Calculated properties

We ran r2SCAN on amorphous indium gallium zinc oxide (In:Ga:Zn = 3:1:2 in atomic ratio) with interstitial hydrogen (q = +1, H attached to an O that binds In at 2.13 Å and 2.16 Å, with the second-nearest O 2.07 Å from H) (remark: a learned potential made the glass; this method's wavenumbers just missed their lab check) and found that its harmonic O-H stretching frequency is 3591 cm-1, its oxygen–hydrogen bond length is 0.973 angstrom and its Bader charge of the hydrogen atom is 0.60 e.
When interstitial H in amorphous In-Ga-Zn oxide (In:Ga:Zn = 4:2:3) (charge +1, as a hydroxyl whose O is bonded to Zn at 1.95 Å, In at 2.10 Å, with the next O 1.55 Å from H) is calculated with r2SCAN (remark: a learned potential made the glass; this method's wavenumbers just missed their lab check), the harmonic O-H stretching frequency is 2852 cm-1, the oxygen–hydrogen bond length is 1.007 angstrom and the Bader charge of the hydrogen atom is 0.62 e.
We ran r2SCAN on interstitial H in non-crystalline In-Ga oxide of metal ratio In:Ga = 1:1 (-1 charge, hydroxyl H on an O linked to Ga at 1.95 Å and In at 2.37, 2.39 Å, next O at 1.8 Å from H) (remark: a learned potential made the glass; this method's wavenumbers just missed their lab check) and found that its harmonic O-H stretching frequency is 3399 cm-1, its oxygen–hydrogen bond length is 0.983 angstrom and its Bader charge of the hydrogen atom is 0.63 e.
When H interstitial in amorphous InGaZnO₄ (cooling rate 270 K/ps) (+1 charge, hydroxyl H on an O linked to Zn at 2.09 Å and In at 2.18, 2.23 Å, next O at 1.53 Å from H) is calculated with r2SCAN (remark: a learned potential made the glass; this method's wavenumbers just missed their lab check), the harmonic O-H stretching frequency is 2564 cm-1, the oxygen–hydrogen bond length is 1.027 angstrom and the Bader charge of the hydrogen atom is 0.63 e.